DFT results

formula  symmetry  system  theory  remark  result
Ge$_{3}$Sb$_{2}$SeTe$_{5}$  Cm  neutral vacancy on the Ge sublattice (site 1 of 3), 33-atom supercell  r2SCAN  -  DOS near E$_{F}$ (about ±0.4 eV) 0.270 states/eV per atom
(001)-oriented Ge$_{2}$NiY surface  Cmcm  8.3 Å thick  r2SCAN  -  ⟨d$_{NN}$⟩ 2.505 Å; film thickness (nucleus to nucleus) 6.477 Å; minimum interatomic distance 2.308 Å
MoNi3  P63/mmc  W substituting for Mo, 1 in 6  HSE06  -  substitution energy -0.08 eV
SrPtAuAl5  Imm2  (100) surface, 4.1 Å film  r2SCAN+D3(BJ)-ATM  -  E$_{surf}$ 1.37 J m-2
Cr$_{3}$Fe$_{2}$Mo  Amm2  -  MACE-MPA-0 (machine-learned potential)  -  Debye temperature from elastic constants 487.8 K
RbLiHgF6  P312  neutral F interstitial, 27-atom cell, from the pure elements  HSE06  doubtful: it includes the strain energy of another functional's geometry  E$_{f}$ -1.14 eV
GaMgPd$_{2}$Sr  I$\bar{4}$m2  neutral Sr interstitial, 25-atom supercell  PBEsol  -  DOS near E$_{F}$ (about ±0.4 eV) 0.443 states/eV per atom
ordered Zr$_{0.5}$Ti$_{0.5}$Se$_{2}$  P2/m  Sb substitutional on Zr, 1 out of 4  HSE06  -  DOS near E$_{F}$ (about ±0.4 eV) 0.178 states/eV per atom
YLuGe2O7  C2  -  r2SCAN  doubtful: two programs disagree under PBEsol  hole effective mass (harmonic mean over directions) 2.264 m_0
(110)-oriented LaN$_{2}$OTa surface  Pmc2$_{1}$  9.9 Å thick  PBEsol  -  E$_{surf}$ 1.81 J m-2
LiO$_{8}$Sb$_{3}$  P2$_{1}$/c  Pd substitutional on Li, 1 out of 4  r2SCAN  -  unit-cell parameter a 5.670 Å; b-axis lattice constant 4.752 Å; c 10.44 Å; average distance from the impurity site to the 6 nearest atoms 2.172 Å; relative variation of the volume per atom 2.789 %
Mn$_{4}$NbZr  F$\bar{4}$3m  Pb substitutional on Nb, 1 out of 4  HSE06  doubtful  net magnetic moment of the simulation cell (spin only) 52.02 Bohr magnetons
Sc2C  R-3m  -  r2SCAN  -  calculated energy gap 0.00 eV
CdMgO$_{4}$Zn$_{2}$  I$\bar{4}$  neutral Zn antisite on the Cd site, relative to the pure elements, supercell of 32 atoms  PBEsol  -  E$_{f}$ -0.83 eV
Ge$_{2}$LaLi  Pnma  Al substitutional on Ge (4-fold site), 1 out of 16  r2SCAN  -  substitution energy 0.69 eV
InNa$_{5}$S$_{4}$  P2$_{1}$/m  -  PBEsol  -  volume 23.0 Å^3/atom